Computed values

- aluminum (111) surface, bare before adsorption, with 1.2 × 10¹⁴ F atoms/cm² adsorbed, 0.83 nm² cell: RPBE//r²SCAN+rVV10 (remark: r2SCAN+rVV10 missed its lab check on level shifts) WF 4.58 eV, shift in work function (ΔΦ) caused by the surface modification 0.56 eV
- bromine adatom layer on the Al3Sc(111) surface exposing both aluminum and scandium, 1.16 nm² cell: rev-vdW-DF2 work function of the adsorbate-covered surface at 6.9 per nm² 4.78 eV, mean Bader charge per adsorbate at 6.9 per nm² -0.73 e, work function of the adsorbate-covered surface at 7.7 per nm² 4.85 eV, mean Bader charge per adsorbate at 7.7 per nm² -0.71 e, work function of the adsorbate-covered surface at 10.3 per nm² 4.87 eV, mean Bader charge per adsorbate at 10.3 per nm² -0.70 e
- fluorine adatom layer on the NiAl(110) surface exposing both aluminum and nickel, 0.94 nm² cell: rev-vdW-DF2 (remark: lies above a mixture of thinner and denser layers in rev-vdW-DF2) work function of the adsorbate-covered surface at 4.3 per nm² 5.21 eV, mean Bader charge per adsorbate at 4.3 per nm² -0.94 e, work function of the adsorbate-covered surface at 6.4 per nm² 6.12 eV, mean Bader charge per adsorbate at 6.4 per nm² -0.91 e, work function of the adsorbate-covered surface at 8.5 per nm² 5.46 eV, mean Bader charge per adsorbate at 8.5 per nm² -0.93 e
- adlayer of AlF on the Al-terminated (110) surface of Al3Ta, 1.4 nm² cell: rev-vdW-DF2 work function of the adsorbate-covered surface at 0.7 per nm² 4.60 eV, mean Bader charge per adsorbate at 0.7 per nm² -0.15 e, work function of the adsorbate-covered surface at 10.8 per nm² 5.36 eV, mean Bader charge per adsorbate at 10.8 per nm² -0.03 e
- elemental silver (Ag) [Fm-3m], unsupported nanowire of diameter 0.55 nm with its axis along [110], made, 4 atoms per repeat: RPBE on rescaled r²SCAN geometries (remark: this method missed its lab check on elements' work functions) work function Φ 4.20 eV
- bare Ru(0001), inhibitor layer of diethyl disulfide (bound by Et2S2 → 2 C2H5S*), 1.57 nm² cell, 0.6 molecules per nm²: r²SCAN+rVV10 electron work function 4.04 eV
- platinum (110) surface, bare before adsorption, with 1.1 × 10¹⁴ Cl atoms/cm² adsorbed, 0.87 nm² cell: rev-vdW-DF2//r²SCAN+rVV10 (remark: its electronic state is in doubt; r2SCAN+rVV10 missed its lab check on level shifts; r2SCAN+rVV10's magnetism here may be an artefact) WF 5.65 eV, shift in work function (ΔΦ) caused by the surface modification 0.08 eV
- NiSi(111) slab with Ni/Si termination and a CH3C adsorbate layer, 1.16 nm² cell: rev-vdW-DF2 (remark: the surface itself rearranges) work function of the adsorbate-covered surface at 10.4 per nm² 3.62 eV, mean Bader charge per adsorbate at 10.4 per nm² -1.61 e